Compound; System; Theory; Remark; Length of the shortest boron–hydrogen bond [Å]; d_max(B–H) [Å]; Bond length between adsorbate B and surface Si [Å]; Bond length between adsorbate B and surface Ti [Å]; z coordinate relative to the highest non-hydrogen atom of the slab without adsorbate [Å]
clean C54 TiSi2(001) surface; "B atom (in B2H6; bonded to 3 H, and to Si and Ti of the surface) of reacted B2H6 (rearranged), θ = 0.64 nm⁻²"; r2SCAN+rVV10; "the thin slab distorts; the surface is metastable, as it has a lower form; other products may be lower"; 1.20; 1.33; 2.05; 2.71; 1.9